Computed values

DFT-LDA run on MnFeCoNi (I-4m2), at 6 GPa finished: net magnetic moment μ = 0.76 μB per atom; vs measured: MnFeCoNi (fcc, Fm-3m) at ambient pressure: saturation moment per atom = 0.19 μB (as-cast, not at 0 K)
TM run on Fe2InSi (P4/mmm, No. 123), opposite spins on successive (100) layers finished: net magnetic moment μ = 0.00 μB per atom
GGA-PBEsol run on NpPt (Cmcm, No. 63), under biaxial strain of +2% in the (001) plane finished: net magnetic moment μ = 1.97 μB per atom
TM run on B2Fe5Zr (Immm, No. 71), FM finished: net magnetic moment μ = 1.22 μB per atom
DFT-LDA run on CoNi2RhRu2 (Cm, No. 8) finished: net magnetic moment μ = 0.25 μB per atom
mBEEF run on Al4Cr3Ru (P4/mmm, No. 123) finished: net magnetic moment μ = 1.17 μB per atom
r²SCAN run on Ag2Au6Mn (C2/m, No. 12), biaxially strained by +2.4% in the (100) plane, cell otherwise fixed finished: net magnetic moment μ = 0.50 μB per atom
r²SCAN+rVV10 run on Fe2PtAl3 (P4/mmm), +1% uniaxial strain along [100] finished: net magnetic moment μ = 0.08 μB per atom